Simulation summary

- ScTi5In2 in Amm2: r2SCAN volumetric mass density 5.49 g cm⁻³
- La2Pt3Ga4Sn in P-4m2: r2SCAN volumetric mass density 10.3 g cm⁻³
- Ca3V2O7 in Cm: r2SCAN+U volumetric mass density 4.00 g cm⁻³
- Sc3Zr3RuBi2 in P-62m: r2SCAN volumetric mass density 7.40 g cm⁻³
- PtAu(SO4)2 in C2/m: r2SCAN volumetric mass density 5.47 g cm⁻³
- NpCr2Si2 in I4/mmm: r2SCAN volumetric mass density 7.77 g cm⁻³
- BiMgO3 in Pnma: r2SCAN volumetric mass density 7.86 g cm⁻³
- C8H24La2O20P4 in P-1: r2SCAN+rVV10 volumetric mass density 2.50 g cm⁻³
- Cs3PtP2 in C2/c: r2SCAN+rVV10 (remark: elastically unstable) volumetric mass density 5.36 g cm⁻³
- Sr2CaMoN4 in Pmn21: r2SCAN (remark: elastically unstable) volumetric mass density 4.14 g cm⁻³
- MgMn2O8 in P-3m1: r2SCAN+rVV10 volumetric mass density 3.04 g cm⁻³
- Bi2FeTiO6 in Pm: r2SCAN+U volumetric mass density 7.30 g cm⁻³
- Sm2CF2 in P-3m1: r2SCAN (remark: 4f levels left out) volumetric mass density 7.31 g cm⁻³
- germanium(II) oxide in I4/m: r2SCAN+rVV10 (remark: elastically unstable) volumetric mass density 4.33 g cm⁻³
- GaV2O6 in Cm: r2SCAN+U volumetric mass density 3.97 g cm⁻³
- Ba2Pd4GeSb3 in P-4m2: r2SCAN volumetric mass density 7.97 g cm⁻³